Simulation summary

HSE06 run on Co3Fe3Pt2 in R-3m, no. 166 finished: net magnetic moment μ = 2.1 Bohr magnetons per atom
PBEsol run on CrPt in P4/mmm, no. 123, -1% uniaxial strain along [001] finished: net magnetic moment μ = 0.0 Bohr magnetons per atom
TASK run on NiCo2HfO6 in R3, +2.4% biaxial strain in the (0001) plane finished: net magnetic moment μ = 0.6 Bohr magnetons per atom
PBEsol run on Cr3Fe in Cmcm finished: net magnetic moment μ = 0.4 Bohr magnetons per atom